DFT-r2SCAN gives germanium impurity at the CSL Σ5 (310)[001] symmetric tilt boundary in fcc iridium (site of lowest segregation energy, one solute atom per 0.94 nm²) a shortest Ge–Ir interatomic distance involving the solute of 2.43 angstrom, a Bader charge of the germanium solute of 0.71 e and an atomic volume of the Ge solute (Voronoi) of 14.8 Å^3.